Computed values

crystal, system, method, remark, result
polar orthorhombic (Pca21) HfO2 with Ce on 12.5% of the cation sites, "(111) film at -2% biaxial strain, one quasi-random Hf28Ce4O64 cell, single domain, axis 1 the long one and 3 along the polarization as counted from fluorite", LDA, not checked against measurements, piezoelectric constant e33 -1.98 C/m²; piezoelectric constant e31 -0.84 C/m²; piezoelectric constant e32 -1.33 C/m²; piezoelectric constant e15 0.03 C/m²; piezoelectric constant e24 0.82 C/m²
wurtzite GaN with In on 16.7% of the cation sites, "(0001) film at +2% biaxial strain, one quasi-random Ga40In8N48 cell, single domain", PBEsol, not checked against measurements, "piezoelectric constant e33 1.09 C/m²; piezoelectric constant e31 -0.27 C/m²; piezoelectric constant e15 -0.21 C/m²; piezoelectric constant e31,f of a clamped film -0.58 C/m²"
Sc-substituted polar orthorhombic Hf₀.₅Zr₀.₅O₂ with Sc on 12.5% of cation sites and 3.12% of the O sites vacant to compensate it, "(111) film at -2% biaxial strain, one quasi-random Hf14Zr14Sc4O62 cell, single domain, axis 1 the long one and 3 along the polarization as counted from fluorite", r2SCAN, not checked against measurements; the polar phase is strongly distorted; functionals disagree widely, piezoelectric constant e33 -0.06 C/m²
wurtzite GaN co-doped with Ca (16.7% of cation sites) and Ta (8.33% of cation sites), "stress-free, one quasi-random Ga36Ca8Ta4N48 cell, single domain", r2SCAN+rVV10, not checked against measurements, "piezoelectric constant e33 1.05 C/m²; piezoelectric constant e31 -0.44 C/m²; piezoelectric constant e15 -0.32 C/m²; piezoelectric constant e31,f of a clamped film -0.89 C/m²"
Gd-substituted polar orthorhombic ZrO₂ with Gd on 6.25% of cation sites and 1.56% of the O sites vacant to compensate it, "(001) film at -1% biaxial strain, one quasi-random Zr30Gd2O63 cell, single domain, axis 1 the long one and 3 along the polarization as counted from fluorite", r2SCAN+rVV10, not checked against measurements; functionals disagree widely, piezoelectric constant e33 -0.84 C/m²
wurtzite GaN co-doped with Zn (25% of cation sites) and Si (25% of cation sites), "stress-free, one quasi-random Ga24Zn12Si12N48 cell, single domain", LDA, not checked against measurements, "piezoelectric constant e33 0.84 C/m²; piezoelectric constant e31 -0.43 C/m²; piezoelectric constant e15 -0.31 C/m²; piezoelectric constant e31,f of a clamped film -0.65 C/m²"
Sr-substituted polar orthorhombic HfO₂ with Sr on 6.25% of cation sites and 3.12% of the O sites vacant to compensate it, "(111) film at 0% biaxial strain, one quasi-random Hf30Sr2O62 cell, single domain, axis 1 the long one and 3 along the polarization as counted from fluorite", PBEsol, not checked against measurements, piezoelectric constant e33 -1.29 C/m²; piezoelectric constant e31 -1.29 C/m²; piezoelectric constant e32 -1.56 C/m²; piezoelectric constant e15 -0.27 C/m²; piezoelectric constant e24 0.50 C/m²
Lu-substituted polar orthorhombic HfO₂ with Lu on 12.5% of cation sites and 3.12% of the O sites vacant to compensate it, "stress-free, one quasi-random Hf28Lu4O62 cell, single domain, axis 1 the long one and 3 along the polarization as counted from fluorite", PBEsol, not checked against measurements, piezoelectric constant e33 -0.54 C/m²; piezoelectric constant e31 0.14 C/m²; piezoelectric constant e32 -0.97 C/m²; piezoelectric constant e15 0.27 C/m²; piezoelectric constant e24 0.70 C/m²